Relaxed structures from a DFT study of Hf at the Σ5 (001) twist grain boundary in fcc Cu

They can include metastable forms and reference structures, such as a clean host or a free molecule. Learned potentials proposed many of the starting structures, and made any amorphous part.

A periodic cell (Cu149Hf), relaxed in r2SCAN with the first 20 atoms held:
150
Lattice="5.6536 5.6536 0 -5.6536 5.6536 0 -2.8221 -0.5261 27.4167" pbc="T T T"
Cu 0.778 2.521 0.184
Cu -0.217 4.824 0.183
Cu -3.695 6.005 0.18
Cu 1.959 6.004 0.18
Cu -1.391 6.999 0.187
Cu 4.263 6.999 0.187
Cu 0.778 8.175 0.184
Cu -0.217 10.479 0.183
Cu -1.39 2.632 25.441
Cu -3.695 3.625 25.447
Cu -5.87 4.803 25.442
Cu -0.216 4.804 25.442
Cu -4.876 7.107 25.445
Cu 0.778 7.106 25.445
Cu -1.39 8.286 25.441
Cu -3.695 9.279 25.447
Cu -2.543 0.307 25.665
Cu -2.543 5.96 25.665
Cu -5.37 3.142 27.379
Cu 0.284 3.142 27.379
Cu -0.874 3.12 1.917
Cu -4.216 4.232 1.913
Cu 1.437 4.232 1.915
Cu -1.99 5.346 1.916
Cu 3.664 5.345 1.914
Cu -3.102 7.657 1.91
Cu 2.552 7.658 1.909
Cu -0.874 8.772 1.916
Cu 0.284 0.848 1.977
Cu 0.282 6.5 1.979
Cu -1.426 1.417 3.708
Cu 0.848 2.555 3.714
Cu -2.546 3.675 3.724
Cu 3.105 3.672 3.72
Cu -0.285 4.799 3.716
Cu -3.666 5.941 3.709
Cu 1.985 5.938 3.713
Cu -1.424 7.068 3.714
Cu 0.85 8.205 3.708
Cu -0.285 10.452 3.71
Cu 0.275 0.851 5.479
Cu -0.848 3.112 5.505
Cu -4.243 4.249 5.491
Cu 1.41 4.248 5.504
Cu -1.979 5.369 5.505
Cu 3.673 5.368 5.491
Cu 0.277 6.504 5.493
Cu -3.114 7.635 5.503
Cu 2.54 7.635 5.503
Cu -0.845 8.764 5.49
Cu -1.41 1.402 7.268
Cu 0.844 2.547 7.282
Cu -2.548 3.678 7.283
Cu -0.285 4.811 7.302
Cu -3.692 5.936 7.269
Cu 1.975 5.942 7.282
Cu -1.416 7.069 7.281
Cu 0.838 8.214 7.268
Cu -2.534 9.338 7.27
Cu -0.285 10.463 7.285
Cu -3.114 7.637 9.036
Cu 2.54 7.637 9.039
Cu -0.852 3.091 9.073
Cu -4.262 4.224 9.081
Cu 1.432 4.248 9.072
Cu -2.006 5.376 9.073
Cu 3.688 5.398 9.081
Cu -5.354 6.489 9.08
Cu 0.277 6.531 9.075
Cu -0.872 8.784 9.079
Cu -5.941 4.812 10.831
Cu 0.975 2.417 10.86
Cu -2.681 3.555 10.862
Cu 2.108 6.071 10.863
Cu -1.551 7.207 10.863
Cu -1.317 1.538 10.958
Cu -3.567 5.843 10.956
Cu 0.743 8.088 10.962
Cu -2.663 9.436 10.957
Hf -0.285 4.812 11.082
Cu -4.351 4.194 12.648
Cu 3.773 5.434 12.646
Cu -5.324 6.404 12.649
Cu -0.908 8.881 12.648
Cu -3.113 1.99 12.879
Cu -3.115 7.643 12.878
Cu 0.28 3.13 13.099
Cu -1.971 4.247 13.102
Cu 1.394 5.391 13.103
Cu -0.856 6.503 13.101
Cu -5.941 4.821 14.614
Cu -1.422 2.494 14.78
Cu 2.038 3.684 14.776
Cu -0.287 4.818 14.83
Cu -2.612 5.956 14.78
Cu 0.849 7.148 14.779
Cu -3.659 3.661 14.859
Cu 3.088 5.983 14.857
Cu -4.778 7.099 14.858
Cu -1.449 8.193 14.859
Cu -0.837 0.846 16.572
Cu -3.112 1.995 16.61
Cu 0.278 3.126 16.58
Cu -1.981 4.257 16.581
Cu -4.26 5.371 16.572
Cu 1.409 5.385 16.578
Cu -0.848 6.516 16.579
Cu -3.113 7.649 16.61
Cu 0.264 8.796 16.572
Cu -1.966 9.924 16.571
Cu -2.542 0.299 18.365
Cu -1.411 2.559 18.362
Cu -3.683 3.691 18.367
Cu 1.977 3.694 18.361
Cu -5.938 4.821 18.369
Cu -0.284 4.821 18.357
Cu -2.549 5.948 18.359
Cu -4.81 7.079 18.367
Cu 0.841 7.087 18.36
Cu -1.414 8.22 18.366
Cu -0.85 0.868 20.146
Cu -3.113 1.996 20.142
Cu 0.282 3.128 20.149
Cu -1.977 4.256 20.138
Cu -4.242 5.386 20.145
Cu 1.411 5.388 20.137
Cu -0.85 6.519 20.137
Cu -3.113 7.649 20.141
Cu -1.98 9.912 20.144
Cu -5.373 3.126 20.155
Cu -2.547 0.3 21.916
Cu -1.423 2.563 21.925
Cu -3.666 3.693 21.926
Cu -5.937 4.831 21.926
Cu -0.283 4.832 21.924
Cu -2.545 5.955 21.912
Cu -4.805 7.079 21.927
Cu 0.847 7.076 21.924
Cu -1.423 8.214 21.926
Cu -3.668 9.347 21.923
Cu -3.101 1.973 23.718
Cu -5.369 3.128 23.654
Cu 0.284 3.129 23.654
Cu -1.989 4.284 23.717
Cu -4.215 5.4 23.718
Cu 1.438 5.399 23.719
Cu -6.527 6.511 23.715
Cu -0.874 6.51 23.715
Cu -3.101 7.626 23.718
Cu -1.99 9.938 23.717

A periodic cell (Cu149Hf), relaxed in r2SCAN with the first 20 atoms held:
150
Lattice="5.6536 5.6536 0 -5.6536 5.6536 0 -2.8221 -0.5261 27.4167" pbc="T T T"
Cu 0.778 2.521 0.184
Cu -0.217 4.824 0.183
Cu -3.695 6.005 0.18
Cu 1.959 6.004 0.18
Cu -1.391 6.999 0.187
Cu 4.263 6.999 0.187
Cu 0.778 8.175 0.184
Cu -0.217 10.479 0.183
Cu -1.39 2.632 25.441
Cu -3.695 3.625 25.447
Cu -5.87 4.803 25.442
Cu -0.216 4.804 25.442
Cu -4.876 7.107 25.445
Cu 0.778 7.106 25.445
Cu -1.39 8.286 25.441
Cu -3.695 9.279 25.447
Cu -2.543 0.307 25.665
Cu -2.543 5.96 25.665
Cu -5.37 3.142 27.379
Cu 0.284 3.142 27.379
Cu -0.875 3.119 1.914
Cu -4.216 4.231 1.912
Cu 1.438 4.231 1.911
Cu -1.991 5.345 1.913
Cu 3.663 5.346 1.913
Cu -3.101 7.657 1.913
Cu 2.552 7.656 1.916
Cu -0.875 8.773 1.915
Cu 0.283 0.848 1.976
Cu 0.283 6.502 1.976
Cu -1.422 1.414 3.71
Cu 0.847 2.555 3.709
Cu -2.545 3.677 3.721
Cu 3.107 3.675 3.721
Cu -0.285 4.799 3.708
Cu -3.668 5.938 3.711
Cu 1.983 5.936 3.712
Cu -1.424 7.069 3.71
Cu 0.845 8.209 3.71
Cu -0.286 10.453 3.709
Cu 0.281 0.852 5.488
Cu -0.849 3.111 5.495
Cu -4.243 4.247 5.495
Cu 1.411 4.244 5.499
Cu -1.98 5.374 5.498
Cu 3.674 5.373 5.496
Cu 0.278 6.505 5.485
Cu -3.114 7.636 5.499
Cu 2.54 7.635 5.495
Cu -0.851 8.765 5.499
Cu -1.415 1.418 7.274
Cu 0.844 2.548 7.281
Cu -2.548 3.681 7.276
Cu -0.285 4.811 7.278
Cu -3.679 5.943 7.28
Cu 1.975 5.941 7.274
Cu -1.417 7.07 7.281
Cu 0.844 8.201 7.273
Cu -2.547 9.332 7.282
Cu -0.285 10.465 7.277
Cu -0.857 3.114 9.057
Cu -4.243 4.242 9.058
Cu 1.412 4.248 9.062
Cu -1.986 5.377 9.063
Cu 3.669 5.382 9.057
Cu -5.377 6.511 9.063
Cu 0.284 6.51 9.058
Cu -3.113 7.638 9.068
Cu 2.539 7.639 9.053
Cu -0.849 8.765 9.061
Cu 0.843 2.549 10.848
Cu -5.942 4.814 10.815
Cu -0.288 4.813 10.816
Cu -3.678 5.946 10.848
Cu -1.418 7.078 10.849
Cu -2.55 9.335 10.845
Cu -1.437 1.437 10.854
Cu -2.563 3.667 10.855
Cu 1.989 5.96 10.854
Cu 0.862 8.192 10.855
Cu -0.834 3.152 12.572
Cu -4.276 4.271 12.57
Cu 3.699 5.358 12.57
Cu 0.26 6.478 12.572
Cu -3.114 7.644 12.598
Cu 1.404 4.313 12.651
Cu -1.979 5.318 12.653
Cu -5.445 6.507 12.651
Cu -0.786 8.778 12.652
Cu -3.116 1.989 12.816
Cu 0.854 2.559 14.33
Cu -3.689 5.963 14.329
Cu -1.43 7.074 14.329
Cu -2.545 9.327 14.332
Cu -5.942 4.818 14.553
Cu -0.286 4.819 14.553
Cu -1.524 2.612 14.784
Cu -3.732 3.585 14.781
Cu 3.16 6.054 14.781
Cu 0.95 7.029 14.781
Hf -3.111 7.644 16.348
Cu -0.737 0.963 16.47
Cu -2.082 4.372 16.469
Cu 1.51 5.272 16.473
Cu 0.164 8.679 16.47
Cu -3.114 1.995 16.597
Cu 0.147 3.255 16.569
Cu -4.374 5.254 16.568
Cu -0.717 6.387 16.569
Cu -1.854 10.039 16.571
Cu -2.524 0.319 18.347
Cu -1.434 2.584 18.349
Cu -3.702 3.671 18.348
Cu 0.863 7.062 18.349
Cu 1.979 3.716 18.356
Cu -5.939 4.822 18.392
Cu -0.284 4.821 18.392
Cu -2.55 5.925 18.353
Cu -4.834 7.088 18.356
Cu -1.389 8.213 18.355
Cu -3.113 1.996 20.139
Cu -4.243 5.387 20.142
Cu -0.852 6.52 20.142
Cu -3.113 7.649 20.122
Cu -1.978 9.911 20.143
Cu -0.863 0.874 20.156
Cu -5.361 3.12 20.166
Cu 0.281 3.128 20.153
Cu -1.987 4.245 20.156
Cu 1.418 5.399 20.156
Cu -2.551 0.3 21.924
Cu -1.422 2.557 21.935
Cu -3.663 3.694 21.935
Cu -5.937 4.832 21.921
Cu -0.284 4.832 21.923
Cu -2.549 5.956 21.912
Cu -4.805 7.081 21.922
Cu 0.846 7.082 21.934
Cu -1.424 8.212 21.922
Cu -3.665 9.345 21.921
Cu -3.101 1.973 23.718
Cu -5.372 3.133 23.657
Cu 0.284 3.13 23.654
Cu -1.987 4.287 23.721
Cu -4.216 5.401 23.717
Cu 1.436 5.397 23.721
Cu -6.527 6.507 23.72
Cu -0.874 6.511 23.714
Cu -3.101 7.627 23.716
Cu -1.988 9.937 23.714

A periodic cell (Cu149Hf), relaxed in r2SCAN with the first 20 atoms held:
150
Lattice="5.6536 5.6536 0 -5.6536 5.6536 0 -2.8221 -0.5261 27.4167" pbc="T T T"
Cu 0.778 2.521 0.184
Cu -0.217 4.824 0.183
Cu -3.695 6.005 0.18
Cu 1.959 6.004 0.18
Cu -1.391 6.999 0.187
Cu 4.263 6.999 0.187
Cu 0.778 8.175 0.184
Cu -0.217 10.479 0.183
Cu -1.39 2.632 25.441
Cu -3.695 3.625 25.447
Cu -5.87 4.803 25.442
Cu -0.216 4.804 25.442
Cu -4.876 7.107 25.445
Cu 0.778 7.106 25.445
Cu -1.39 8.286 25.441
Cu -3.695 9.279 25.447
Cu -2.543 0.307 25.665
Cu -2.543 5.96 25.665
Cu -5.37 3.142 27.379
Cu 0.284 3.142 27.379
Cu -0.875 3.118 1.914
Cu -4.215 4.23 1.911
Cu 1.437 4.229 1.913
Cu -1.99 5.346 1.913
Cu 3.662 5.346 1.912
Cu -3.102 7.656 1.915
Cu 2.552 7.656 1.914
Cu -0.876 8.772 1.915
Cu 0.284 0.848 1.977
Cu 0.283 6.501 1.976
Cu -1.422 1.414 3.71
Cu 0.848 2.553 3.713
Cu -2.546 3.676 3.72
Cu 3.107 3.675 3.723
Cu -0.285 4.798 3.705
Cu -3.668 5.937 3.713
Cu 1.985 5.935 3.71
Cu -1.424 7.069 3.713
Cu 0.846 8.207 3.709
Cu -0.285 10.451 3.704
Cu 0.28 0.848 5.488
Cu -0.848 3.114 5.493
Cu -4.247 4.246 5.494
Cu 1.41 4.243 5.5
Cu -1.978 5.374 5.5
Cu 3.678 5.37 5.493
Cu 0.278 6.499 5.483
Cu -3.113 7.634 5.504
Cu 2.54 7.635 5.493
Cu -0.851 8.765 5.498
Cu -1.416 1.419 7.267
Cu 0.841 2.545 7.283
Cu -2.551 3.678 7.268
Cu -0.285 4.81 7.284
Cu -3.678 5.939 7.284
Cu 1.98 5.941 7.267
Cu -1.413 7.071 7.283
Cu 0.844 8.195 7.267
Cu -2.548 9.334 7.284
Cu -0.285 10.463 7.285
Cu -0.871 3.104 9.055
Cu -4.234 4.225 9.055
Cu 1.408 4.253 9.06
Cu -1.981 5.368 9.06
Cu 3.661 5.394 9.055
Cu -5.384 6.504 9.061
Cu 0.299 6.516 9.055
Cu -3.113 7.638 9.063
Cu 2.54 7.636 9.057
Cu -0.842 8.77 9.06
Cu 0.832 2.541 10.832
Cu -5.941 4.811 10.816
Cu -0.289 4.811 10.812
Cu -3.671 5.931 10.831
Cu -1.404 7.082 10.831
Cu -2.556 9.346 10.832
Cu -1.462 1.405 10.887
Cu -2.536 3.637 10.885
Cu 1.962 5.984 10.886
Cu 0.888 8.216 10.887
Cu -0.726 3.05 12.652
Cu -4.178 4.381 12.653
Cu 1.304 4.407 12.652
Cu -1.882 5.213 12.656
Cu 3.602 5.243 12.66
Cu -5.54 6.411 12.657
Cu 0.15 6.573 12.656
Cu -0.684 8.869 12.658
Cu -3.113 1.988 12.866
Hf -3.109 7.639 12.868
Cu -5.939 4.821 14.624
Cu -0.283 4.822 14.621
Cu -1.449 2.51 14.827
Cu -3.624 3.658 14.824
Cu 3.059 5.991 14.826
Cu 0.881 7.137 14.824
Cu 2.013 3.729 14.855
Cu -2.577 5.916 14.857
Cu -4.841 7.115 14.858
Cu -1.382 8.184 14.86
Cu -0.862 0.845 16.591
Cu -3.111 1.997 16.632
Cu 0.265 3.157 16.571
Cu -1.958 4.243 16.59
Cu -4.27 5.37 16.572
Cu 1.39 5.402 16.589
Cu -0.832 6.49 16.571
Cu -3.111 7.65 16.588
Cu 0.296 8.803 16.59
Cu -1.951 9.931 16.573
Cu -1.403 2.557 18.377
Cu -3.67 3.702 18.378
Cu 1.98 3.696 18.353
Cu -5.935 4.823 18.375
Cu -0.282 4.824 18.376
Cu 3.101 5.945 18.376
Cu -2.547 5.951 18.353
Cu -4.811 7.088 18.354
Cu 0.836 7.093 18.377
Cu -1.41 8.215 18.353
Cu -0.848 0.864 20.15
Cu -3.111 1.997 20.139
Cu -1.974 4.26 20.149
Cu -4.24 5.393 20.144
Cu 1.409 5.386 20.149
Cu -0.853 6.522 20.144
Cu -3.111 7.651 20.131
Cu -1.978 9.908 20.142
Cu -5.373 3.132 20.159
Cu 0.286 3.128 20.154
Cu -2.546 0.301 21.916
Cu -1.422 2.562 21.927
Cu -3.666 3.695 21.927
Cu -5.937 4.833 21.932
Cu -0.283 4.832 21.931
Cu -2.546 5.957 21.915
Cu -4.803 7.08 21.925
Cu 0.848 7.079 21.925
Cu -1.423 8.216 21.925
Cu -3.665 9.346 21.924
Cu -3.101 1.973 23.718
Cu -5.37 3.128 23.656
Cu 0.285 3.129 23.654
Cu -1.989 4.286 23.72
Cu -4.214 5.4 23.72
Cu 1.439 5.4 23.72
Cu -6.527 6.512 23.718
Cu -0.874 6.512 23.715
Cu -3.1 7.627 23.719
Cu -1.99 9.938 23.717

A periodic cell (Cu149Hf), relaxed in r2SCAN with the first 20 atoms held:
150
Lattice="5.6536 5.6536 0 -5.6536 5.6536 0 -2.8221 -0.5261 27.4167" pbc="T T T"
Cu 0.778 2.521 0.184
Cu -0.217 4.824 0.183
Cu -3.695 6.005 0.18
Cu 1.959 6.004 0.18
Cu -1.391 6.999 0.187
Cu 4.263 6.999 0.187
Cu 0.778 8.175 0.184
Cu -0.217 10.479 0.183
Cu -1.39 2.632 25.441
Cu -3.695 3.625 25.447
Cu -5.87 4.803 25.442
Cu -0.216 4.804 25.442
Cu -4.876 7.107 25.445
Cu 0.778 7.106 25.445
Cu -1.39 8.286 25.441
Cu -3.695 9.279 25.447
Cu -2.543 0.307 25.665
Cu -2.543 5.96 25.665
Cu -5.37 3.142 27.379
Cu 0.284 3.142 27.379
Cu -0.875 3.119 1.914
Cu -4.216 4.229 1.911
Cu 1.438 4.23 1.911
Cu -1.99 5.345 1.911
Cu 3.663 5.346 1.912
Cu -3.102 7.656 1.913
Cu 2.551 7.657 1.914
Cu -0.876 8.772 1.914
Cu 0.283 0.847 1.976
Cu 0.283 6.5 1.976
Cu -1.423 1.414 3.707
Cu 0.846 2.554 3.709
Cu -2.546 3.676 3.72
Cu 3.107 3.676 3.719
Cu -0.286 4.798 3.709
Cu -3.669 5.935 3.708
Cu 1.984 5.935 3.711
Cu -1.423 7.067 3.71
Cu 0.845 8.207 3.708
Cu -0.286 10.451 3.708
Cu 0.278 0.85 5.484
Cu -0.85 3.111 5.497
Cu -4.243 4.245 5.496
Cu 1.408 4.245 5.497
Cu -1.979 5.371 5.498
Cu 3.673 5.372 5.495
Cu 0.277 6.502 5.487
Cu -3.115 7.634 5.49
Cu 2.54 7.634 5.49
Cu -0.851 8.763 5.496
Cu -1.421 1.416 7.27
Cu 0.842 2.551 7.276
Cu -2.544 3.678 7.277
Cu -0.286 4.809 7.29
Cu -3.679 5.944 7.269
Cu 1.969 5.94 7.274
Cu -1.417 7.064 7.276
Cu 0.846 8.199 7.269
Cu -2.55 9.328 7.272
Cu -0.286 10.463 7.279
Cu -4.237 4.252 9.047
Cu 3.66 5.368 9.047
Cu -5.383 6.516 9.048
Cu -3.115 7.636 9.048
Cu 2.538 7.636 9.048
Cu -0.845 8.757 9.047
Cu -0.852 3.109 9.072
Cu 1.411 4.247 9.071
Cu -1.988 5.373 9.07
Cu 0.276 6.51 9.07
Cu -1.442 1.405 10.838
Cu -5.944 4.811 10.796
Cu -0.29 4.813 10.838
Cu -3.695 5.964 10.839
Cu 0.864 8.216 10.836
Cu -2.536 9.311 10.836
Cu 0.871 2.531 10.856
Cu -2.569 3.651 10.854
Cu 1.991 5.971 10.856
Cu -1.448 7.09 10.856
Cu -0.824 3.083 12.572
Cu -4.282 4.299 12.603
Cu 1.439 4.277 12.567
Cu -2.02 5.343 12.574
Cu 3.699 5.322 12.606
Cu -5.433 6.473 12.606
Cu 0.246 6.544 12.574
Cu -0.801 8.805 12.603
Cu -3.115 1.987 12.809
Cu -3.115 7.64 12.808
Cu -5.938 4.821 14.565
Hf -0.281 4.818 14.563
Cu -1.516 2.399 14.776
Cu 2.147 3.594 14.77
Cu -3.545 3.758 14.773
Cu 2.982 5.89 14.778
Cu -2.704 6.054 14.778
Cu -4.87 7.215 14.771
Cu 0.947 7.243 14.778
Cu -1.347 8.084 14.777
Cu -0.86 0.822 16.543
Cu -4.284 5.402 16.543
Cu 0.297 8.825 16.543
Cu -1.934 9.898 16.544
Cu -3.11 1.997 16.617
Cu 0.273 3.112 16.594
Cu -1.991 4.266 16.599
Cu 1.426 5.379 16.597
Cu -0.837 6.532 16.598
Cu -3.11 7.651 16.615
Cu -2.524 0.29 18.371
Cu -1.413 2.554 18.367
Cu -3.694 3.703 18.373
Cu 1.986 3.689 18.367
Cu -5.935 4.823 18.369
Cu -0.281 4.821 18.364
Cu -2.553 5.957 18.365
Cu -4.817 7.067 18.372
Cu 0.85 7.095 18.368
Cu -1.402 8.236 18.372
Cu -3.11 1.997 20.137
Cu -1.979 4.26 20.139
Cu 1.416 5.386 20.138
Cu -0.846 6.523 20.138
Cu -3.111 7.651 20.138
Cu -0.843 0.868 20.155
Cu -5.375 3.128 20.165
Cu 0.282 3.126 20.15
Cu -4.239 5.383 20.154
Cu -1.977 9.917 20.154
Cu -2.546 0.306 21.919
Cu -1.422 2.564 21.925
Cu -3.664 3.689 21.93
Cu -5.936 4.832 21.929
Cu -0.282 4.832 21.921
Cu -2.544 5.956 21.914
Cu -4.801 7.079 21.931
Cu 0.85 7.077 21.923
Cu -1.425 8.213 21.931
Cu -3.667 9.346 21.925
Cu -3.1 1.972 23.723
Cu -5.369 3.127 23.655
Cu 0.284 3.13 23.654
Cu -1.988 4.285 23.715
Cu -4.213 5.398 23.72
Cu 1.438 5.399 23.716
Cu -6.526 6.512 23.717
Cu -0.872 6.51 23.714
Cu -3.1 7.625 23.723
Cu -1.99 9.939 23.717

A periodic cell (Cu149Hf), relaxed in r2SCAN with the first 20 atoms held:
150
Lattice="5.6536 5.6536 0 -5.6536 5.6536 0 -2.8221 -0.5261 27.4167" pbc="T T T"
Cu 0.778 2.521 0.184
Cu -0.217 4.824 0.183
Cu -3.695 6.005 0.18
Cu 1.959 6.004 0.18
Cu -1.391 6.999 0.187
Cu 4.263 6.999 0.187
Cu 0.778 8.175 0.184
Cu -0.217 10.479 0.183
Cu -1.39 2.632 25.441
Cu -3.695 3.625 25.447
Cu -5.87 4.803 25.442
Cu -0.216 4.804 25.442
Cu -4.876 7.107 25.445
Cu 0.778 7.106 25.445
Cu -1.39 8.286 25.441
Cu -3.695 9.279 25.447
Cu -2.543 0.307 25.665
Cu -2.543 5.96 25.665
Cu -5.37 3.142 27.379
Cu 0.284 3.142 27.379
Cu -0.876 3.098 1.914
Cu -4.216 4.209 1.91
Cu 1.438 4.209 1.913
Cu -1.99 5.323 1.91
Cu 3.663 5.323 1.911
Cu -3.102 7.634 1.915
Cu 2.552 7.633 1.917
Cu -0.875 8.751 1.914
Cu 0.282 0.824 1.977
Cu 0.283 6.477 1.976
Cu -1.424 1.37 3.711
Cu 0.846 2.511 3.706
Cu -2.546 3.632 3.72
Cu 3.107 3.632 3.721
Cu -0.285 4.756 3.71
Cu -3.669 5.892 3.709
Cu 1.985 5.891 3.713
Cu -1.423 7.024 3.709
Cu 0.847 8.163 3.706
Cu -0.286 10.409 3.709
Cu 0.278 0.785 5.484
Cu -0.848 3.045 5.494
Cu -4.246 4.176 5.492
Cu 1.41 4.177 5.499
Cu -1.98 5.308 5.496
Cu 3.674 5.304 5.499
Cu 0.282 6.441 5.483
Cu -3.117 7.572 5.493
Cu 2.539 7.569 5.498
Cu -0.849 8.7 5.496
Cu -1.42 1.324 7.275
Cu 0.838 2.459 7.278
Cu -2.544 3.594 7.27
Cu -0.285 4.729 7.276
Cu -3.684 5.85 7.264
Cu 1.974 5.851 7.279
Cu -1.417 6.987 7.265
Cu 0.845 8.117 7.279
Cu -2.543 9.246 7.283
Cu -0.286 10.377 7.286
Cu -0.873 3.009 9.049
Cu -3.109 7.516 9.034
Cu -4.225 4.148 9.056
Cu 1.405 4.132 9.054
Cu -1.988 5.283 9.056
Cu 3.665 5.265 9.08
Cu -5.381 6.399 9.061
Cu 0.271 6.406 9.053
Cu 2.544 7.528 9.052
Cu -0.84 8.651 9.071
Cu 0.828 2.41 10.806
Cu -5.927 4.683 10.823
Cu -0.323 4.681 10.803
Cu 0.91 8.061 10.842
Cu -2.562 9.142 10.84
Cu -1.463 1.301 10.882
Cu -2.58 3.578 10.867
Cu 1.965 5.804 10.853
Cu -3.639 5.884 10.868
Cu -1.394 6.95 10.895
Cu -0.929 2.976 12.6
Cu 1.23 3.991 12.592
Cu -4.288 4.289 12.631
Cu 0.329 6.239 12.632
Cu -5.341 6.469 12.616
Cu -1.967 5.218 12.668
Cu -0.577 8.507 12.668
Cu -3.202 1.974 12.864
Hf 3.636 5.082 12.858
Cu -2.986 7.634 12.857
Cu -0.312 4.844 14.612
Cu -5.781 4.911 14.704
Cu -1.425 2.563 14.846
Cu -3.545 3.75 14.802
Cu 2.002 3.836 14.833
Cu -2.571 6.075 14.804
Cu -4.764 7.269 14.772
Cu 0.785 7.267 14.76
Cu -1.483 8.345 14.826
Cu 2.989 6.156 15.013
Cu -0.862 6.612 16.544
Cu -0.795 0.933 16.58
Cu 0.271 3.22 16.578
Cu -1.934 4.36 16.571
Cu -4.205 5.472 16.576
Cu 1.319 5.48 16.59
Cu -3.123 7.746 16.607
Cu 0.278 8.894 16.571
Cu -1.964 10.023 16.578
Cu -3.145 2.144 16.672
Cu -2.553 0.377 18.348
Cu -1.405 2.634 18.37
Cu -3.678 3.797 18.387
Cu 1.968 3.777 18.36
Cu -5.93 4.901 18.369
Cu -0.293 4.898 18.384
Cu -2.53 6.035 18.37
Cu -4.801 7.158 18.37
Cu 0.819 7.166 18.371
Cu -1.417 8.3 18.357
Cu -0.852 0.926 20.142
Cu -3.118 2.055 20.137
Cu -1.977 4.315 20.149
Cu 1.411 5.449 20.143
Cu -3.11 7.714 20.14
Cu -1.981 9.976 20.136
Cu -5.376 3.19 20.156
Cu 0.283 3.184 20.158
Cu -4.239 5.457 20.155
Cu -0.852 6.585 20.155
Cu -2.547 0.343 21.913
Cu -1.424 2.601 21.927
Cu -3.668 3.734 21.926
Cu -5.939 4.874 21.926
Cu -0.283 4.871 21.93
Cu -2.545 5.996 21.92
Cu -4.807 7.121 21.93
Cu 0.848 7.119 21.929
Cu -1.425 8.261 21.928
Cu -3.666 9.39 21.924
Cu -3.101 1.994 23.717
Cu -5.371 3.15 23.655
Cu 0.284 3.151 23.656
Cu -1.99 4.306 23.721
Cu -4.216 5.421 23.72
Cu 1.439 5.42 23.719
Cu -6.528 6.531 23.716
Cu -0.873 6.533 23.718
Cu -3.101 7.648 23.716
Cu -1.99 9.961 23.721
